Calculated properties

MnNiZn2 (space group Fm-3m) was studied in r2SCAN meta-GGA, where its energy of formation equals -0.18 eV/atom.